DFT results

Calculations on a Bi-vacancy complex in silicon (charge -1, spin 1, about C3v symmetry, nucleus: Bi with 3 Si at 2.71 Å, part of the defect, 3.27 Å from the atom with the most spin) with PBEsol on HSE06 geometries (remark: rough, as it's sensitive to the k-mesh; the isotropic part lacks core polarization) yield a Fermi contact hyperfine coupling of ²⁰⁹Bi of 7.97 MHz and an anisotropic ²⁰⁹Bi hyperfine constant b (A∥ = a + 2b) of 2.81 MHz.